Calculated properties

crystal & symmetry & system & method & result \\
\hline
Ni₂As(111) slab & Fm3̄m & t_film = 12.5 Å & HSE06 & near-Fermi-level density of states (DOS, window half-width ≈ 0.2 eV) 0.651 states/eV per atom \\
MgHg₂SSe₂(010) slab & Cmc2₁ & t_film = 10.9 Å & r2SCAN+D3(BJ)-ATM & ionisation energy 5.91 eV \\